Calculated properties

W$_5$Ta$_4$ in I4/mmm, #139 by MACE-MPA-0 (machine-learned potential) -> bulk elastic modulus 312 GPa
SrCoAsO$_6$(11-20) surface in P312, #149, film 4.9 angstroms in thickness by HSE06 hybrid DFT -> electron affinity 5.7 eV
Co$_2$V$_2$O$_7$ in C2/m, #12 by BEEF-vdW -> net magnetic moment μ 0.5 μ_B/atom
ZrSnS$_4$, neutral vacant Zr site (Va$_\text{Zr}$) in a sheet, periodic cell with 36 atoms by HSE06 hybrid DFT (remark: doubtful) -> ionization energy 7.0 eV
ordered BaSe$_{1.5}$S$_{0.5}$ in P1, #1 by DFT (PBEsol) -> orientationally averaged effective hole mass (harmonic average) 1.117 mₑ, G$_{VRH}$ 12.93 GPa, Hill-averaged Young's modulus 34.71 GPa, highest Gamma-point phonon wavenumber of the calculated cell 333.1 cm^-1, ΔH$_{mix}$ relative to BaS$_2$ (C2/c) and BaSe$_2$ (C2/c) 11.50 meV/atom, isotropic Poisson ratio (VRH) 0.342
YZn6Ga2 in P4/mmm, La substituting for Y, 1 in 4 by r2SCAN meta-GGA (remark: doubtful) -> ΔE$_{sub}$ -0.3 eV
ZrNiGe(11-20) surface in P6$_3$mc, #186, film 4.1 angstroms in thickness by SevenNet-0 (machine-learned potential) -> surface energy per unit area 1.8 J m⁻²
ScTe(110) surface in P4/nmm, #129, film 5.6 angstroms in thickness by r2SCAN meta-GGA -> surface energy per unit area 0.3 J m⁻²